First-principles data

Task: estimate the LAK on r2SCAN geometries result for Si3Ge (P-4m2) with N on 2.08% of the Ge sites (2.5×10²⁰ cm⁻³) (ordered alloy, periodic array of neutral dopants, at the undoped r2SCAN lattice, site symmetry m, no spin-orbit coupling) (remark: not checked against measurements).
Answer: calculated energy gap of the pure host crystal 0.929 eV

Q: What does HSE06 give for a Si_Al-Oᵢ pair in sapphire (aluminium oxide) (charge 0, spin 1/2, about C1 symmetry, nucleus: O with 1 Si at 1.70 Å and 3 Al at 1.90 to 2.02 Å, 2.08 Å from the atom with the most spin) (remark: this charge is never the stable one)?
A: The Np↑ − Np↓ in the atom's PAW sphere is 0.034 electrons.